According to GGA-PBE, MnGeTe2 (No. 166) has a net spin moment of 0.0 μB per atom.
At the GGA-PBE level, MnKI4 (No. 148) shows an atomic volume of 43 A^3/atom.